Simulation summary

Crystal	System	Theory	Remark	Shift in adsorption energy vs. the clean surface (positive if weaker) [eV]
RuCl2(CO)3 adsorbed on Si-precovered Ru(0001) with 12.6 Si atoms per nm²	slab area 1.59 × 10⁻¹⁴ cm² per cell	r²SCAN+rVV10//rev-vdW-DF2	the same calculation in rev-vdW-DF2 missed its lab check on clean surfaces; the surface itself rearranges; an adsorbed state may be short-lived; it may split as it lands; the layer has a lower arrangement that the search missed; the search may have missed a lower arrangement of the layer; the clean surface's cell may differ in width	1.67
CH2CH2I adsorbed on Ir(111) precovered with 3.1 acac per nm²	1.61 nm² cell, acac: acetylacetonate	rev-vdW-DF2	this method missed its lab check on clean surfaces; the layer rearranges into a higher form than its reference, and a lower one may exist; an adsorbed state may be short-lived; the layer has a lower arrangement that the search missed; the search may have missed a lower arrangement of the layer; the clean surface's cell may differ in width	0.72